Calculated properties

LDA run on palladium gold tin arsenide (Pd4AuSnAs2) (space group Immm) (remark: doubtful: it includes the strain energy of another functional's geometry) finished: energy of mixing from Au5SnAs2 and Pd5SnAs2 in the Immm structure = 1.060 meV/atom